Simulation summary

## Cu3AgCl4 (I-42m), -0.8% (001) biaxial strain
GW (G0W0@HSE06) results
computed E_g (direct): 2.439 eV

## YGa2Ge2 (P-3m1)
r²SCAN results
remark: doubtful
product of resistivity and electron mean free path along the c direction: 36.68 10⁻¹⁶ Ω m²

## ordered TaAs0.75P1.25 (P1)
LAK results
remark: doubtful: it includes the strain energy of another functional's geometry
TaAs2–TaP2 mixing energy (C2/m endmembers as reference): 15.33 meV atom⁻¹

## Mg6Ga3Si2Ge (C2)
r²SCAN results
lowest q = 0 optical phonon frequency ν_opt (minus sign if imaginary): 83.16 cm^-1